First-principles data

Compound, Space group, System, Method, Remark, Result
Na2MgSe2, "Ibam, orthorhombic", "+2.4% uniaxial strain along [001], other dimensions held", DFT (PBEsol), -, m_e* 0.21 m_e
Sr2HfSiO6, Fm-3m, -, r2SCAN+D3(BJ)-ATM, -, m_e* 0.73 m_e
GaAlPAs, "P3m1, trigonal", -0.5% biaxial strain in the (0001) plane, DFT (PBEsol), doubtful, ⟨ε_∞⟩ 10.40; n_∞ (orientational average) 3.224
HfSn3Se8, "Pm-3m, cubic", -, DFT (PBEsol), -, a 6.686 angstrom; calculated density 6.480 g/cm^3; mean nearest-neighbour distance 2.797 angstrom; shortest center-to-vertex distance in the Hf coordination polyhedron 2.747 angstrom; first-shell Hf bond distance (max.) 2.747 angstrom
GaAlS3, "R32, rhombohedral", -, DFT (PBE), doubtful, m_e* 0.45 m_e
MgCdNF, "P3m1, trigonal", "+3% biaxial strain in the (0001) plane, other dimensions held", DFT (PBEsol), -, lowest optical phonon frequency at Γ (imaginary shown as negative) 68.37 cm-1
TaW2CN2, "P3m1, trigonal", at 2 GPa, SCAN, -, mean density of states in a window of roughly ±0.4 eV centred on E_F 0.474 states/eV per atom
NaCoSiO4, "Pnma, orthorhombic", -, PBE+U, -, V/N 11.3 A^3/atom